Relaxed structures from a DFT study of Ga on Si's site near the interface of Si3N4 on the polar faces of Al0.25Ga0.75N

They can include metastable forms and reference structures, such as a clean host or a free molecule. Learned potentials proposed many of the starting structures, and made any amorphous part.

A periodic cell (Al20Ga56H21N146Si49, charge +1), relaxed in r2SCAN:
292
Lattice="11.4786 0 0 -0.4415 11.4701 0 -0.3003 -0.2072 23.7841" pbc="T T T"
H 7.268 10.318 0.014
N 10.201 1.209 0.477
N 0.044 6.64 0.546
N 9.179 4.419 0.675
N 6.998 1.986 0.775
N 3.844 2.725 0.841
N 0.753 3.53 0.849
N 6.104 5.035 0.773
N 2.131 8.901 0.832
N 10.567 9.687 0.812
N 4.314 11.083 0.783
N 1.643 0.424 0.95
N 8.308 7.375 0.914
N 5.248 8.044 0.902
N 3.104 5.807 0.954
N 7.472 10.426 0.997
Ga 8.744 2.507 1.246
Ga 10.14 7.866 1.331
Al 9.252 10.971 1.309
Ga 6.548 0.284 1.425
Ga 3.373 0.901 1.438
Al 0.405 1.687 1.359
Ga 5.7 3.194 1.401
Ga 10.951 4.878 1.406
Al 4.777 6.273 1.449
Ga 1.79 7.056 1.377
Al 0.843 10.187 1.405
Ga 2.582 4.093 1.463
Ga 7.846 5.58 1.453
Ga 6.992 8.636 1.536
Ga 3.908 9.331 1.491
N 9.229 10.936 3.224
N 0.36 1.751 3.27
N 8.793 2.515 3.25
N 10.965 4.842 3.314
N 10.104 7.839 3.287
N 0.864 10.073 3.314
N 6.534 0.206 3.366
N 3.494 0.953 3.38
N 5.668 3.318 3.356
N 2.578 4.054 3.404
N 7.829 5.544 3.372
N 4.826 6.322 3.366
N 1.739 7.105 3.366
N 6.951 8.609 3.443
N 3.901 9.315 3.413
Ga 1.686 0.442 3.916
Ga 10.096 1.238 3.937
Ga 7.001 2.01 3.934
Al 3.046 5.823 3.926
Ga 10.546 9.646 3.921
Ga 3.909 2.752 3.985
Ga 0.805 3.515 3.965
Ga 9.203 4.283 3.958
Al 6.091 5.052 3.975
Ga -0.034 6.604 3.988
Ga 8.334 7.34 3.977
Al 5.221 8.072 4.007
Al 2.141 8.851 3.986
Ga 7.457 10.429 3.964
Ga 4.351 11.139 4.023
N 3.002 5.827 5.846
N 1.692 0.45 5.886
N 10.092 1.218 5.889
N 6.988 1.949 5.902
N 3.898 2.744 5.925
N 0.775 3.534 5.92
N 9.252 4.289 5.907
N 6.107 5.032 5.86
N -0.033 6.544 5.936
N 8.335 7.349 5.912
N 5.196 8.113 5.885
N 2.167 8.835 5.885
N 10.53 9.639 5.869
N 7.42 10.444 5.913
N 4.375 11.118 5.97
Al 6.55 0.202 6.528
Ga 3.462 0.952 6.54
Ga 0.378 1.727 6.545
Ga 8.759 2.489 6.517
Ga 5.672 3.249 6.536
Ga 2.569 4.037 6.523
Al 10.982 4.79 6.525
Ga 7.873 5.547 6.501
Ga 4.775 6.307 6.518
Al 1.721 7.074 6.477
Ga 10.112 7.86 6.526
Ga 6.977 8.633 6.503
Al 3.901 9.353 6.504
Ga 0.828 10.126 6.523
Ga 9.206 10.904 6.533
N 6.538 0.202 8.432
N 10.991 4.769 8.429
N 7.823 5.536 8.438
N 1.725 7.055 8.361
N 6.944 8.611 8.448
N 3.934 9.312 8.388
N 3.433 0.984 8.496
N 0.404 1.681 8.525
N 8.752 2.486 8.462
N 5.63 3.268 8.496
N 2.604 3.981 8.492
N 4.822 6.295 8.48
N 10.105 7.888 8.467
N 0.842 10.158 8.489
N 9.2 10.9 8.482
Ga 9.194 4.295 9.037
Ga -0.038 6.586 9.025
Ga 8.312 7.345 9.011
Al 5.222 8.072 9.024
Ga 2.167 8.819 9.046
Ga 4.314 11.115 9.05
Al 1.728 0.426 9.088
Ga 10.067 1.209 9.107
Ga 6.977 1.979 9.102
Al 3.9 2.732 9.095
Ga 0.835 3.493 9.125
Al 6.104 5.015 9.056
Ga 3.018 5.789 9.092
Ga 7.422 10.394 9.096
Ga 10.542 9.678 9.169
N 8.338 7.369 10.922
N 5.204 8.062 10.915
N 1.695 0.411 10.986
N 3.899 2.732 10.999
N 9.19 4.297 10.962
N 6.121 4.982 10.956
N -0.014 6.616 10.954
N 2.206 8.739 10.989
N 4.256 11.029 10.99
N 10.059 1.272 11.069
N 7.037 1.963 11.08
N 2.954 5.795 11.053
N 7.413 10.398 11.054
N 0.804 3.427 11.187
N 10.537 9.741 11.172
Al 0.357 1.605 11.49
Ga 10.959 4.845 11.538
Ga 6.45 0.153 11.616
Al 8.783 2.564 11.605
Ga 5.663 3.205 11.631
Ga 7.855 5.612 11.579
Ga 4.776 6.253 11.557
Ga 10.094 7.894 11.585
Ga 6.973 8.585 11.555
Al 3.917 9.251 11.585
Ga 3.458 0.924 11.68
Al 1.676 7.052 11.667
Ga 0.958 10.044 11.679
Ga 2.606 4.007 11.78
Ga 9.088 11.017 11.865
H 0.236 0.781 13.135
H 3.479 1.081 13.257
N 5.991 -0.003 13.444
N 8.964 2.968 13.407
N 10.795 5.241 13.459
N 8.068 5.798 13.494
N 4.972 6.104 13.469
N 9.986 7.85 13.491
N 6.955 8.285 13.451
N 1.393 7.237 13.556
N 4.045 8.724 13.553
N 1.582 9.909 13.576
N 8.92 0.073 13.712
N 5.532 3.12 13.737
N 2.934 4.231 13.685
H -0.019 4.574 13.888
Si 9.138 4.594 13.941
H 4.304 9.671 13.891
H 6.508 3.354 13.961
Si 8.386 7.442 14.003
Si 5.461 7.626 14.042
Si -0.218 6.88 14.117
Si 4.549 4.637 14.219
H 0.374 2.656 14.32
Si 2.341 8.506 14.294
Ga 0.468 11.151 14.252
Si 6.949 11.187 14.43
Si 5.583 1.322 14.497
Si 8.8 1.67 14.516
N 0.493 3.412 14.985
N 7.215 1.387 15.158
Si 2.144 3.853 15.156
H 9.702 10.32 15.378
N 1.331 0.974 15.531
N 9.172 4.398 15.615
N 10.619 10.688 15.611
N 8.489 7.918 15.711
N 4.612 0.44 15.82
N 9.995 1.876 15.806
N 3.276 2.644 15.765
N 5.672 7.655 15.756
N 6.588 10.188 15.77
N 4.675 4.77 15.945
N -0.366 6.824 15.867
Si 10.543 3.491 16.037
N 2.762 8.21 16.015
H 9.061 5.219 16.194
N 1.944 5.253 16.235
Si -0.244 0.872 16.292
Si 2.899 1.038 16.273
Si 7.028 8.606 16.288
Si 9.849 7.652 16.749
Si 4.346 7.944 16.741
Si 4.48 3.285 16.845
Si 5.299 10.871 16.782
H 6.412 2.072 16.926
Si 0.5 5.77 17.005
N 1.538 10.446 17.034
Si 3.439 5.378 17.051
Si -0.106 10.277 17.193
N 4.323 9.562 17.437
N 11.063 4.222 17.47
Si 2.572 9.288 17.522
N 5.666 2.334 17.581
H 6.83 6.082 17.681
N 10.469 8.978 17.761
N -0.168 0.355 17.93
N 2.59 1.394 17.901
N 9.421 6.501 17.936
N 4.025 6.706 17.926
N 6.879 0.128 18.041
N 7.116 8.778 18.005
N 3.476 4.01 18.064
H 2.166 0.626 18.393
N 0.633 6.748 18.449
H 8.74 2.157 18.553
Si 7.952 6.029 18.632
Si 7.393 10.362 18.741
Si 2.65 2.779 18.853
Si 10.066 3.899 18.926
Si 5.936 1.273 19.013
N 9.634 2.223 19.033
N 8.365 4.46 19.177
Si 10.587 6.539 19.224
N 2.154 8.843 19.235
Si 10.349 0.698 19.338
N 8.992 10.665 19.374
Si 10.162 9.327 19.463
Si 6.512 8.14 19.563
Si 4.275 6.287 19.662
N 4.981 -0.034 19.817
Si 1.628 7.271 19.809
N 1.265 3.048 19.861
N 10.932 5.006 19.94
N 5.431 4.925 20.004
N 3.777 2.353 20.051
N 2.578 5.862 20.149
N 7.52 6.886 20.097
N 4.901 7.93 20.105
N 6.402 2.506 20.206
N 9.914 7.808 20.152
N 6.641 9.765 20.174
Si 7.118 4.078 20.278
N 2.155 0.329 20.413
Si 1.121 4.673 20.497
N 0 9.9 20.456
Si 1.742 10.072 20.46
Si 4.903 3.401 20.624
Si 3.786 0.777 20.676
Si 4.795 9.752 20.667
Si 1.128 1.603 20.943
N 10.992 0.933 21.037
H -0.373 10.693 20.994
Si 8.714 7.404 21.319
N 0.703 7.375 21.416
H 0.173 8.246 21.372
N 3.16 9.885 21.549
Si 7.276 10.113 21.772
N 8.369 0.306 22.011
N 7.361 4.338 22.021
N 0.776 4.848 22.204
N 9.555 6.053 22.211
N 8.226 8.77 22.175
N 4.534 3.669 22.284
N 5.548 10.163 22.264
H 7.563 0.843 22.355
N 4.099 0.958 22.35
Si 9.808 1.271 22.396
N 1.679 2.311 22.419
N 10.119 3.052 22.382
H 5.498 6.158 22.397
Si -0.162 6.26 22.516
Si 8.967 4.422 22.686
Si 5.787 4.768 22.807
Si 4.07 10.84 22.824
Si 3.442 2.431 22.906
Si 0.376 3.363 22.913
H 1.909 8.67 23.595
H 10.206 9.452 23.572
H 7.95 7.315 23.686
H 4.977 7.892 23.665

A periodic cell (Al20Ga56H21N146Si49, charge -1), relaxed in r2SCAN:
292
Lattice="11.4786 0 0 -0.4415 11.4701 0 -0.3003 -0.2072 23.7841" pbc="T T T"
H 7.264 10.326 0.012
N 10.2 1.209 0.479
N 0.043 6.637 0.548
N 9.179 4.418 0.676
N 6.997 1.987 0.783
N 3.84 2.724 0.838
N 0.753 3.528 0.846
N 6.104 5.036 0.772
N 2.129 8.9 0.831
N 10.566 9.686 0.812
N 4.314 11.083 0.781
N 1.64 0.42 0.946
N 3.107 5.808 0.946
N 8.308 7.376 0.912
N 5.247 8.044 0.901
N 7.471 10.427 0.996
Ga 8.748 2.506 1.237
Ga 10.142 7.862 1.325
Al 9.251 10.973 1.303
Ga 6.543 0.284 1.419
Ga 3.367 0.9 1.426
Al 0.409 1.683 1.352
Ga 5.695 3.196 1.392
Ga 10.953 4.877 1.399
Ga 7.844 5.578 1.447
Al 4.77 6.271 1.444
Ga 1.794 7.05 1.369
Al 0.843 10.19 1.402
Ga 2.582 4.099 1.454
Ga 6.991 8.637 1.529
Ga 3.906 9.333 1.484
N 8.792 2.516 3.249
N 9.228 10.935 3.222
N 0.358 1.753 3.267
N 10.964 4.842 3.311
N 10.102 7.839 3.285
N 0.862 10.07 3.313
N 6.532 0.206 3.364
N 3.494 0.953 3.376
N 5.665 3.32 3.353
N 2.576 4.052 3.4
N 7.829 5.545 3.369
N 4.828 6.324 3.365
N 1.736 7.106 3.366
N 6.95 8.61 3.438
N 3.899 9.315 3.41
Ga 1.686 0.442 3.907
Ga 10.096 1.239 3.935
Ga 6.999 2.012 3.929
Al 3.045 5.822 3.917
Ga 10.545 9.645 3.919
Ga 3.905 2.752 3.981
Ga 0.805 3.515 3.962
Ga 9.203 4.283 3.954
Al 6.09 5.053 3.972
Ga -0.034 6.604 3.986
Ga 8.332 7.341 3.974
Al 5.22 8.072 4.005
Al 2.139 8.849 3.984
Ga 7.456 10.43 3.962
Ga 4.348 11.14 4.02
N 3 5.827 5.84
N 1.691 0.451 5.88
N 10.091 1.218 5.885
N 6.987 1.949 5.898
N 3.896 2.745 5.921
N 0.773 3.535 5.916
N 9.251 4.29 5.904
N 6.106 5.033 5.856
N -0.035 6.544 5.934
N 8.332 7.35 5.908
N 5.194 8.115 5.881
N 2.165 8.836 5.883
N 10.528 9.64 5.867
N 7.419 10.445 5.911
N 4.373 11.118 5.967
Al 6.548 0.203 6.53
Ga 3.459 0.953 6.543
Ga 0.377 1.728 6.547
Ga 8.758 2.488 6.519
Ga 5.669 3.249 6.536
Ga 2.567 4.038 6.526
Al 10.981 4.789 6.528
Ga 7.871 5.548 6.501
Ga 4.772 6.308 6.518
Al 1.72 7.075 6.477
Ga 10.111 7.861 6.528
Ga 6.975 8.635 6.506
Al 3.898 9.354 6.506
Ga 0.826 10.128 6.527
Ga 9.205 10.906 6.538
N 6.536 0.203 8.43
N 10.99 4.767 8.426
N 7.821 5.538 8.434
N 1.722 7.057 8.356
N 6.941 8.613 8.446
N 3.931 9.314 8.386
N 3.43 0.986 8.494
N 0.403 1.682 8.515
N 8.751 2.486 8.459
N 5.628 3.269 8.491
N 2.601 3.982 8.489
N 4.82 6.297 8.475
N 10.102 7.89 8.464
N 0.84 10.16 8.486
N 9.198 10.901 8.482
Ga 9.193 4.295 9.041
Ga -0.04 6.586 9.031
Ga 8.31 7.347 9.018
Al 5.217 8.074 9.031
Al 1.724 0.428 9.101
Ga 10.071 1.211 9.119
Ga 6.974 1.981 9.11
Al 3.897 2.735 9.104
Ga 0.834 3.488 9.145
Al 6.101 5.016 9.061
Ga 3.013 5.791 9.101
Ga 2.163 8.82 9.058
Ga 7.421 10.397 9.106
Ga 4.31 11.116 9.061
Ga 10.542 9.68 9.183
N -0.018 6.616 10.949
N 8.335 7.37 10.921
N 5.199 8.066 10.914
N 1.693 0.412 10.985
N 3.898 2.736 10.995
N 9.185 4.298 10.958
N 6.117 4.983 10.952
N 2.949 5.799 11.049
N 2.202 8.738 10.99
N 4.255 11.03 10.993
N 10.059 1.274 11.068
N 7.034 1.967 11.077
N 7.412 10.401 11.057
N 0.801 3.423 11.184
N 10.535 9.741 11.172
Al 0.357 1.595 11.55
Ga 10.957 4.844 11.548
Ga 6.448 0.157 11.633
Al 8.781 2.565 11.612
Ga 7.849 5.614 11.588
Ga 4.769 6.255 11.569
Ga 10.093 7.895 11.598
Ga 6.968 8.586 11.565
Al 3.909 9.253 11.607
Ga 3.452 0.928 11.692
Ga 5.657 3.207 11.651
Al 1.67 7.054 11.686
Ga 0.96 10.044 11.716
Ga 2.602 4.013 11.806
Ga 9.089 11.021 11.883
H 0.268 0.83 13.14
H 3.487 1.106 13.258
N 8.959 2.972 13.406
N 10.779 5.246 13.448
N 5.99 0.007 13.451
N 8.061 5.798 13.495
N 4.98 6.104 13.466
N 9.981 7.857 13.495
N 6.955 8.284 13.451
N 1.383 7.23 13.554
N 4.05 8.716 13.551
N 1.631 9.929 13.562
N 8.916 0.081 13.712
N 5.539 3.128 13.73
N 2.934 4.24 13.676
H -0.039 4.572 13.896
Si 9.137 4.599 13.943
H 4.294 9.661 13.9
H 6.513 3.361 13.961
Si 8.385 7.443 14.006
Si 5.46 7.623 14.047
Si -0.213 6.88 14.113
Si 4.534 4.639 14.218
Si 2.332 8.496 14.302
Ga 0.564 11.154 14.313
H 0.408 2.639 14.389
Si 6.945 11.2 14.441
Si 5.573 1.325 14.52
Si 8.808 1.677 14.526
N 0.487 3.473 14.96
Si 2.154 3.847 15.143
N 7.221 1.395 15.164
H 9.72 10.305 15.368
N 1.334 1.025 15.525
N 9.176 4.397 15.613
N 10.632 10.683 15.603
N 3.32 2.65 15.745
N 8.482 7.912 15.713
N 4.616 0.436 15.822
N 10.016 1.881 15.798
N 5.67 7.658 15.758
N 6.586 10.19 15.773
N 4.684 4.782 15.945
N -0.369 6.819 15.866
Si 10.562 3.497 16.025
N 2.759 8.185 16.011
Si 2.895 1.07 16.249
N 1.951 5.246 16.242
H 9.06 5.213 16.197
Si -0.208 0.87 16.268
Si 7.023 8.608 16.29
Si 9.848 7.65 16.747
Si 4.332 7.951 16.734
Si 4.49 3.286 16.844
Si 5.275 10.86 16.781
H 6.414 2.071 16.926
Si 0.511 5.769 17.001
N 1.533 10.412 17.044
Si 3.446 5.377 17.05
Si -0.098 10.268 17.188
N 11.059 4.225 17.47
Si 2.57 9.277 17.524
N 4.325 9.552 17.458
N 5.692 2.364 17.595
H 6.825 6.08 17.686
N 10.456 8.976 17.756
N -0.171 0.353 17.92
N 2.602 1.391 17.895
N 9.417 6.497 17.935
N 4.033 6.705 17.932
N 6.881 0.127 18.04
N 7.119 8.773 18.008
N 3.491 4.012 18.073
H 2.163 0.615 18.361
H 8.751 2.154 18.523
N 0.634 6.743 18.452
Si 7.95 6.029 18.634
Si 7.392 10.362 18.738
Si 2.655 2.776 18.843
Si 10.066 3.898 18.918
Si 5.948 1.281 19.004
N 9.628 2.221 19.035
N 8.36 4.459 19.178
Si 10.587 6.535 19.218
Si 10.35 0.693 19.314
N 2.167 8.825 19.255
N 8.989 10.661 19.38
Si 10.163 9.321 19.456
Si 6.508 8.135 19.563
Si 4.272 6.29 19.659
N 4.988 -0.026 19.824
Si 1.63 7.268 19.811
N 1.261 3.045 19.852
N 10.922 5.001 19.943
N 5.431 4.926 20.022
N 3.759 2.36 20.071
N 7.518 6.882 20.099
N 4.906 7.925 20.125
N 6.397 2.502 20.226
N 2.574 5.854 20.154
N 9.921 7.803 20.152
N 6.641 9.763 20.173
Si 7.111 4.076 20.275
N 2.158 0.323 20.42
Si 1.116 4.67 20.485
N 0.001 9.899 20.451
Si 1.744 10.063 20.453
Si 4.901 3.397 20.626
Si 3.786 0.777 20.672
Si 4.795 9.75 20.66
Si 1.131 1.603 20.93
N 10.991 0.936 21.03
H -0.369 10.699 20.979
Si 8.716 7.404 21.306
N 0.711 7.376 21.434
H 0.174 8.242 21.376
N 3.165 9.885 21.555
Si 7.278 10.107 21.765
N 8.373 0.301 22.013
N 7.361 4.339 22.026
N 0.772 4.844 22.2
N 9.553 6.055 22.218
N 8.227 8.765 22.179
H 7.563 0.844 22.334
N 4.534 3.67 22.291
N 5.554 10.162 22.269
N 4.098 0.958 22.354
Si 9.812 1.27 22.378
N 1.676 2.311 22.415
N 10.115 3.051 22.386
H 5.499 6.164 22.406
Si -0.161 6.258 22.507
Si 8.966 4.425 22.681
Si 5.787 4.77 22.8
Si 4.071 10.839 22.814
Si 3.438 2.432 22.897
Si 0.376 3.362 22.905
H 1.905 8.67 23.594
H 10.204 9.451 23.571
H 7.954 7.319 23.683
H 4.975 7.893 23.664

A periodic cell (Al20Ga56H21N146Si49, charge -1), relaxed in r2SCAN:
292
Lattice="11.4786 0 0 -0.4415 11.4701 0 -0.3003 -0.2072 23.7841" pbc="T T T"
H 7.274 10.319 0.016
N 10.202 1.201 0.481
N 0.046 6.628 0.544
N 9.179 4.406 0.682
N 6.998 1.979 0.783
N 3.839 2.715 0.835
N 0.755 3.52 0.841
N 6.099 5.027 0.769
N 2.131 8.895 0.831
N 10.568 9.679 0.812
N 4.312 11.078 0.779
N 1.641 0.415 0.944
N 3.108 5.803 0.945
N 8.309 7.369 0.915
N 5.249 8.04 0.902
N 7.474 10.421 1.001
Ga 8.75 2.495 1.239
Ga 10.145 7.855 1.323
Al 9.255 10.967 1.305
Ga 6.542 0.276 1.419
Ga 3.367 0.893 1.429
Al 0.41 1.677 1.351
Ga 5.694 3.188 1.391
Ga 10.956 4.87 1.397
Ga 7.842 5.57 1.443
Al 4.771 6.266 1.443
Ga 1.796 7.046 1.366
Al 0.845 10.185 1.403
Ga 2.584 4.094 1.451
Ga 6.993 8.631 1.533
Ga 3.908 9.329 1.486
N 8.796 2.51 3.249
N 9.233 10.932 3.224
N 0.363 1.75 3.267
N 10.97 4.84 3.308
N 10.108 7.838 3.284
N 0.867 10.069 3.314
N 6.534 0.202 3.366
N 3.497 0.95 3.377
N 5.669 3.316 3.351
N 2.582 4.05 3.398
N 7.832 5.542 3.366
N 4.832 6.323 3.364
N 1.742 7.106 3.364
N 6.954 8.608 3.442
N 3.903 9.314 3.412
Ga 1.69 0.44 3.911
Ga 10.103 1.236 3.937
Ga 7.003 2.009 3.928
Ga 9.208 4.28 3.949
Al 3.049 5.822 3.915
Ga 10.552 9.644 3.922
Ga 3.909 2.748 3.982
Ga 0.811 3.513 3.961
Al 6.094 5.051 3.969
Ga -0.028 6.603 3.983
Ga 8.338 7.338 3.971
Al 5.223 8.072 4.005
Al 2.143 8.849 3.987
Ga 7.462 10.429 3.963
Ga 4.351 11.139 4.025
N 3.007 5.832 5.838
N 1.7 0.452 5.882
N 10.102 1.219 5.887
N 6.994 1.949 5.897
N 3.902 2.742 5.922
N 0.781 3.536 5.914
N 9.258 4.291 5.897
N 6.113 5.034 5.853
N -0.026 6.548 5.931
N 8.341 7.352 5.905
N 5.2 8.119 5.882
N 2.171 8.842 5.886
N 10.54 9.643 5.871
N 7.428 10.448 5.913
N 4.377 11.121 5.974
Al 6.554 0.204 6.53
Ga 8.767 2.49 6.513
Ga 5.675 3.25 6.533
Ga 2.576 4.041 6.52
Al 10.988 4.792 6.519
Ga 7.88 5.549 6.496
Ga 4.78 6.311 6.514
Al 1.728 7.081 6.479
Ga 10.12 7.865 6.526
Ga 6.984 8.636 6.502
Al 3.903 9.357 6.513
Ga 0.837 10.136 6.541
Ga 9.216 10.908 6.54
Ga 3.461 0.954 6.557
Ga 0.39 1.729 6.554
N 6.544 0.204 8.431
N 10.997 4.777 8.411
N 7.833 5.543 8.428
N 1.733 7.071 8.36
N 6.954 8.616 8.442
N 3.937 9.317 8.394
N 3.432 0.989 8.514
N 0.421 1.69 8.519
N 8.762 2.491 8.452
N 5.637 3.272 8.488
N 2.618 3.992 8.478
N 4.835 6.303 8.469
N 10.114 7.899 8.462
N 0.854 10.177 8.505
N 9.217 10.905 8.486
Ga 9.205 4.3 9.032
Ga -0.032 6.59 9.021
Ga 8.323 7.35 9.015
Al 5.231 8.079 9.027
Ga 10.092 1.224 9.116
Ga 6.986 1.986 9.098
Al 3.905 2.742 9.105
Ga 0.848 3.505 9.135
Al 6.113 5.021 9.052
Ga 3.028 5.8 9.09
Ga 2.168 8.833 9.083
Ga 7.436 10.399 9.091
Ga 4.315 11.119 9.066
Al 1.725 0.442 9.156
Ga 10.565 9.683 9.186
N 6.135 4.986 10.941
N -0.013 6.628 10.938
N 8.351 7.372 10.919
N 5.222 8.072 10.908
N 3.907 2.747 11
N 9.197 4.301 10.95
N 2.974 5.819 11.034
N 2.201 8.761 11.018
N 4.267 11.031 11.002
N 1.693 0.442 11.063
N 10.071 1.286 11.056
N 7.043 1.968 11.065
N 0.823 3.482 11.128
N 7.438 10.403 11.05
N 10.562 9.743 11.189
Ga 10.971 4.856 11.531
Ga 6.465 0.154 11.6
Al 8.789 2.569 11.591
Ga 5.671 3.215 11.639
Ga 7.865 5.614 11.585
Ga 4.791 6.259 11.562
Ga 10.108 7.893 11.602
Ga 6.988 8.585 11.567
Al 3.925 9.246 11.608
Ga 3.472 0.944 11.715
Al 0.363 1.687 11.651
Al 1.676 7.053 11.666
Ga 2.61 4.04 11.792
Ga 0.974 10.083 11.819
Ga 9.139 11.016 11.782
H 0.249 1.484 13.224
H 3.708 1.125 13.287
N 6.087 0.003 13.428
N 8.927 2.951 13.396
N 10.785 5.207 13.443
N 8.076 5.78 13.493
N 5.028 6.086 13.455
N 1.404 7.126 13.541
N 10.006 7.823 13.495
N 6.993 8.277 13.451
N 4.104 8.653 13.536
N 1.719 9.81 13.604
N 5.571 3.127 13.726
N 2.957 4.263 13.663
N 9.021 0.001 13.817
H 6.546 3.366 13.944
H -0.028 4.537 13.881
Si 9.145 4.574 13.936
H 4.291 9.594 13.922
Si 8.41 7.422 14.011
Si 5.51 7.597 14.047
Si -0.202 6.839 14.117
Si 4.56 4.639 14.219
H 0.441 2.661 14.333
Si 2.405 8.35 14.267
H 9.314 10.988 14.424
Si 5.581 1.327 14.463
Si 6.954 11.187 14.492
Si 8.827 1.729 14.585
N 0.527 3.452 14.982
Ga 0.876 10.621 14.952
Si 2.167 3.892 15.127
N 7.243 1.384 15.155
N 1.433 0.957 15.436
N 9.199 4.356 15.606
N 10.521 10.671 15.61
N 3.369 2.733 15.723
N 8.47 7.86 15.719
N 4.63 0.462 15.779
N 10.067 1.873 15.791
N 5.69 7.649 15.761
N 6.576 10.175 15.79
N -0.374 6.801 15.872
Si 10.607 3.481 16.031
N 4.718 4.825 15.951
N 2.805 8.083 15.978
Si -0.145 0.808 16.164
Si 2.95 1.181 16.167
H 9.047 5.161 16.198
N 1.959 5.256 16.253
Si 7.036 8.589 16.298
Si 4.354 7.939 16.735
Si 4.536 3.332 16.847
Si 9.82 7.611 16.757
Si 5.249 10.861 16.777
H 6.421 2.055 16.926
N 1.297 10.097 16.86
Si 0.509 5.76 17.009
Si 3.452 5.388 17.056
Si -0.352 10.222 17.157
N 4.252 9.568 17.408
N 11.073 4.218 17.478
Si 2.498 9.193 17.467
N 5.703 2.363 17.591
H 6.816 6.056 17.696
N 2.618 1.348 17.838
N 10.324 8.92 17.814
N -0.153 0.342 17.909
N 9.407 6.448 17.944
N 4.048 6.706 17.947
N 6.858 0.116 18.036
N 7.093 8.765 18.013
N 3.502 4.005 18.069
H 2 0.633 18.196
H 8.742 2.151 18.536
N 0.62 6.744 18.455
Si 7.938 6.003 18.647
Si 7.381 10.357 18.739
Si 2.668 2.738 18.81
Si 10.066 3.89 18.917
Si 5.933 1.273 19.01
N 9.63 2.216 19.029
N 8.356 4.439 19.196
Si 10.575 6.521 19.227
N 2.138 8.833 19.23
Si 10.358 0.687 19.291
N 8.976 10.666 19.391
Si 10.125 9.3 19.501
Si 6.503 8.126 19.572
Si 4.272 6.283 19.669
N 4.986 -0.05 19.825
N 1.283 3.028 19.832
Si 1.617 7.267 19.808
N 10.928 4.986 19.944
N 3.784 2.326 20.027
N 5.429 4.912 20.027
N 2.57 5.853 20.144
N 7.505 6.867 20.106
N 4.899 7.921 20.132
N 6.397 2.485 20.233
N 9.912 7.773 20.184
N 6.637 9.754 20.177
Si 7.111 4.054 20.289
N 2.147 0.314 20.393
Si 1.725 10.057 20.447
Si 1.123 4.655 20.473
N -0.019 9.883 20.478
Si 4.896 3.38 20.619
Si 3.776 0.753 20.66
Si 4.786 9.738 20.662
Si 1.128 1.592 20.916
N 10.989 0.932 21.022
H -0.378 10.7 20.987
Si 8.701 7.378 21.324
N 0.714 7.367 21.436
H 0.177 8.235 21.389
N 3.15 9.876 21.549
Si 7.268 10.094 21.77
N 8.37 0.284 22.027
N 7.355 4.323 22.036
N 0.777 4.829 22.192
N 9.549 6.032 22.227
N 8.209 8.746 22.186
N 4.083 0.946 22.342
N 4.52 3.655 22.281
N 5.542 10.15 22.271
H 7.567 0.824 22.369
Si 9.813 1.257 22.373
N 1.673 2.298 22.403
N 10.111 3.038 22.387
H 5.487 6.15 22.403
Si -0.16 6.242 22.502
Si 8.963 4.407 22.688
Si 5.776 4.756 22.797
Si 4.059 10.829 22.811
Si 3.43 2.417 22.895
Si 0.375 3.35 22.899
H 1.907 8.667 23.593
H 10.212 9.447 23.572
H 7.952 7.321 23.687
H 4.979 7.892 23.665
